| formula | space group | case | theory | result |
|---|---|---|---|---|
| Ag₂ScF₅ | Immm, No. 71 | on the lattice of Ag2AlF5 | GGA-PBEsol | lowest optical phonon at the zone centre (negative if imaginary) -163.6 cm⁻¹; mean electronic relative permittivity 3.323; long-wavelength refractive index (mean over directions) 1.823 |
| Li₂BaZrO₄ | I4̄2m, No. 121 | - | MACE-MPA-0 (machine-learned potential) | bulk modulus 64 GPa |